F-43m CdTe(111)B on Pnma SnSe(100) by r2SCAN+rVV10 with HSE06 band edges → VBO (CdTe relative to SnSe) 0.0793 eV, CBO (CdTe relative to SnSe) 0.388 eV